formula & space group & functional & bulk modulus B [GPa] \\
\hline
Ta$_2$W$_9$As & P4/nmm, no. 129 & GGA-PBEsol & 266 \\
Sc15VRu8OsPt7 & R3m & GGA-PBEsol & 167 \\
PdAu$_{19}$Tl$_9$PbAs$_4$P$_{16}$ & Pm, no. 6 & r²SCAN & 76 \\
V2F9 & Cc & r2SCAN+U+rVV10 & 24 \\
Co2TaGa & Fm-3m & r²SCAN & 219 \\
K$_2$BiNbO$_6$ & R-3, no. 148 & r²SCAN & 71 \\
Ti$_2$SnN & P6$_3$/mmc, no. 194 & r²SCAN & 140 \\
HoErOs$_2$B$_4$ & P2$_1$/m, no. 11 & r2SCAN+rVV10 & 228 \\
Zr$_3$As$_2$ & Pnma, no. 62 & r²SCAN & 133 \\
BaSr$_9$Be$_4$Ti$_2$N$_{12}$ & P4/nmm, no. 129 & r²SCAN & 88 \\
Ir4Sb5Te3 & R3 & r²SCAN & 133 \\
InGaO$_3$ & Pna2$_1$, no. 33 & r²SCAN & 157 \\
Cs$_3$BiO & P3$_1$, no. 144 & r2SCAN+rVV10 & 13 \\
Na$_{26}$YNb$_7$O$_{32}$ & P1, no. 1 & r²SCAN & 70 \\
Ba$_2$CdHfO$_5$ & Pnma, no. 62 & r²SCAN & 107 \\
LiTa$_6$Nb$_{12}$C$_{15}$S$_6$ & P-31m, no. 162 & r²SCAN & 123 \\
Th2Ni17-type Y$_2$Ni$_{17}$ & - & r²SCAN & 173 \\
SrY$_5$ZnS$_5$ & P4/nmm, no. 129 & r²SCAN & 79 \\
SrSc18Hf5N24 & I4/mmm & r²SCAN & 219 \\
CdS2 & Pbca & r2SCAN+rVV10 & 69 \\
BaCa(O$_2$)$_2$ & C2/m, no. 12 & r²SCAN & 77 \\
Ni3Sb & Pm-3m & r²SCAN & 187 \\
Mg$_3$NF$_3$ & Pm-3m, no. 221 & r2SCAN+rVV10 & 122 \\
RbScZr$_2$O$_2$N$_2$ & P6$_3$mc, no. 186 & r²SCAN & 157 \\